1. Zr3Mn8Ga (space group P3m1): hybrid DFT (HSE06) density of states within about 0.4 eV of the Fermi energy 0.557 states/eV per atom, electron spin polarization in an energy window around EF -43.94 %
2. Sn5Ag6 (space group No. 12), neutral Sn vacancy (4-fold site), 33-atom host supercell: DFT-LDA density of states within about 0.4 eV of the Fermi energy 0.358 states/eV per atom